First-principles data

DFT (PBEsol) run on chalcopyrite CuBSe2, at 3 GPa finished: directional harmonic mean hole mass ⟨1/mh*⟩⁻¹ = 0.336 m₀
r2SCAN+rVV10 run on Rn (P6_3/mmc) finished: directional harmonic mean hole mass ⟨1/mh*⟩⁻¹ = 1.133 m₀
GLLB-SC run on SiO2 (Cc), +1.5% shear strain between [010] and [001] (remark: doubtful) finished: directional harmonic mean hole mass ⟨1/mh*⟩⁻¹ = 3.320 m₀
DFT-LDA run on ordered Hg0.25Zn0.75S0.5Se0.5 (Pmm2) finished: directional harmonic mean hole mass ⟨1/mh*⟩⁻¹ = 0.225 m₀
BEEF-vdW run on Na2HgSiS3Se (Cm) (remark: doubtful) finished: directional harmonic mean hole mass ⟨1/mh*⟩⁻¹ = 1.369 m₀
rev-vdW-DF2 run on trigonal Se, +3% uniaxial strain along [11-20] finished: directional harmonic mean hole mass ⟨1/mh*⟩⁻¹ = 0.278 m₀, strain energy Es = 1.129 meV/atom, longitudinal stress in uniaxial tension (+) or compression (−) = 0.503 GPa; vs observed: unstrained Se (trigonal, P3121): hole mass 1.4 m_e (density-of-states)
rVV10 run on C4H5IN2O (P-1), -1.5% biaxial strain in the (010) plane finished: directional harmonic mean hole mass ⟨1/mh*⟩⁻¹ = 2.876 m₀, strain energy Es = 0.523 meV/atom, avg. in-plane stress (+ = tension) = -0.497 GPa
DFT (r2SCAN) run on ZnTe (F-43m), +2.25% shear strain between [110] and [001] finished: directional harmonic mean hole mass ⟨1/mh*⟩⁻¹ = 0.245 m₀, strain energy Es = 1.577 meV/atom, shearing stress = 0.767 GPa; vs observed: unstrained ZnTe (zinc blende, F-43m): hole mass 0.6 m_e (single value)